Crystal & System & Functional & Remark & Result \\
\hline
sulfur at the Σ11 (332)[1-10] symmetric tilt boundary of body-centered cubic Mo & one impurity atom per 0.93 nm² & RPBE & only its sign in r2SCAN was checked against measurements & ΔW_sep per solute atom (Rice-Wang), as-cleaved solute site, negative for embrittlement -2.26 eV \\
W-doped Σ7 (21-30)[0001] symmetric tilt grain boundary of hcp Ru & one impurity atom per 0.61 nm² & RPBE & only its sign in r2SCAN was checked against measurements; the host has moments that may be an artifact & solute-induced change in the work of separation per solute atom in the Rice-Wang model, lowest-energy site on either fracture surface (negative = embrittling) -0.04 eV \\